Simulation summary

infinite-layer FeO₂Sr; DFT (r2SCAN); heat of formation -2.2 eV per atom